First-principles data

Compound	Space group	Case	Method	Remark	Result
wurtzite GaN	P63mc	Al on Ga's site next to interstitial N, charge -1, atom: N with 1 N at 1.49 Å, 2 Ga at 1.80 to 2.12 Å and 1 Al at 1.85 Å, part of the defect	HSE06 ΔSCF on r²SCAN geometries	such values missed their lab check	N 1s XPS chemical shift relative to the defect-free host -1.15 eV
pristine Pt(111)	-	N atom (in C2H6N; bonded to 2 C, and to 2 Pt of the surface) of the adsorbed product of the step SiMe3(NMe2) → SiMe3* + NMe2*, coverage 0.94 per nm²	RPBE ΔSCF on r²SCAN+rVV10 geometries	not checked against measurements; the program warned about the relaxation's electronic state; the product may have lower forms	N 1s binding energy plus the adsorbate-free surface's work function, minus the 1s binding energy of N bonded to 2 C and one Si in gas-phase Me3SiNMe2 0.41 eV
dried amorphous SiO2, with strained, exposed Si and 1.4 free OH per nm²	-	N atom (in C9H24N3Zr; bonded to 2 C and Zr; N-C 1.44 to 1.45 Å, N-Zr 2.04 Å) of reacted Zr(NEtMe)4 (split into C9H24N3Zr (on O and Si) and C3H8N (on Si)), coverage 0.69 per nm²	r²SCAN ΔSCF on r²SCAN+rVV10 geometries	not checked against measurements; one small patch, and a learned potential made the glass; the surface is metastable, as it has a lower form; other products may be lower	ΔEB(N 1s) relative to N bound to 2 C and Zr in TEMAZr vapor 0.25 eV; initial-state part of the N 1s shift (relative to N bonded to 2 C and Zr in gaseous Zr(NEtMe)4) 0.77 eV; final-state (screening) part of the N 1s shift (relative to N bonded to 2 C and Zr in gaseous Zr(NEtMe)4) -0.52 eV
monoclinic zirconia	#14	N atom occupying an O lattice site next to interstitial H, charge +2, on the O site with 3 Zr at 2.05 to 2.16 Å, atom: N with 1 H at 1.02 Å, 1 O at 1.48 Å and 2 Zr at 2.18 to 2.30 Å, part of the defect	PBEsol ΔSCF on r²SCAN geometries	such values missed their lab check	ΔEB(N 1s) relative to N_O (q = -1) 4.20 eV
layer of SiO2 on top of Si3N4	-	N atom (bonded to 4 Si at 1.79 to 2.03 Å; 4.6 Å from the defect's centre; 3.0 Å into the amorphous Si3N4 from the interface) at an O vacancy (charge +2; 0.4 Å into the amorphous Si3N4 from the interface) in a stack	PBEsol ΔSCF on HSE06 geometries	atoms' shifts narrowly missed their lab check; one small model of the interface	core-level shift (CLS) of N 1s from its mean binding energy inside the pristine (defect-free) amorphous Si3N4 2.05 eV; initial-state part of ΔEB(N 1s) w.r.t. the mean EB of interior sites in amorphous Si3N4 with the defect absent 2.42 eV; ΔBE(N 1s), final-state component, w.r.t. avg. BE inside defect-free a-Si3N4 -0.37 eV
bare α-Al2O3(0001)	-	N atom (in C9H24HfN3; bonded to 2 C and Hf) of the adsorbed product of the step Hf(NEtMe)4 → Hf(NEtMe)3* + NEtMe*, coverage 0.73 per nm²	HSE06 ΔSCF on r²SCAN+rVV10 geometries	not checked against measurements; the product may have lower forms	N 1s binding energy shift vs. N bound to 2 C and Hf in gaseous TEMAH -0.18 eV
bare cubic TaN(100), distorted	-	N atom (in C3H10NSi; bonded to H and Si, and to Ta of the surface) of reacted SiMe3(NHSiMe3) (split into C3H10NSi (on Ta) and C3H9Si (on Ta)), coverage 0.65 per nm²	r²SCAN ΔSCF on r²SCAN+rVV10 geometries	not checked against measurements; the thin slab distorts; the surface is metastable, as it has a lower form; the slab is probably too thin, so it may be 0.4 eV off; other products may be lower	core-level N 1s binding-energy shift (relative to N bonded to H and 2 Si in gaseous SiMe3(NHSiMe3), after adding the adsorbate-free surface's work function) -2.54 eV; initial-state part of the N 1s shift (relative to N bonded to H and 2 Si in gaseous SiMe3(NHSiMe3), after adding the adsorbate-free surface's work function) -0.03 eV; final-state (screening) part of the N 1s shift (relative to N bonded to H and 2 Si in gaseous SiMe3(NHSiMe3), after adding the adsorbate-free surface's work function) -2.51 eV
zinc-blende boron nitride	-	C atom occupying a B lattice site, charge +1, atom: N with 1 C at 1.51 Å and 3 B at 1.60 Å, 1.5 Å from the defect	PBEsol ΔSCF on r²SCAN geometries	such values missed their lab check	N 1s XPS chemical shift relative to the defect-free host 1.74 eV